1. first transition state of Al-O bond breaking in the wet etching of Al₂O₃ by aqueous HF₂⁻ (cluster model AlCl₂(H₂O)-OAl(OH)₂(H₂O)), 3 further explicit waters, etchant at 1 mol/L, a path on which the metal first binds the new group; at this point: Al-F forms and H transfer: ωB97M-V/SMD//B3LYP-D4 Wiberg bond order between the central Al and the leaving O 0.37, IAO charge on the central Al atom 1.22 e, IAO atomic charge on the departing O atom -0.89 e, Wiberg bond index of the forming Al–F bond 0.12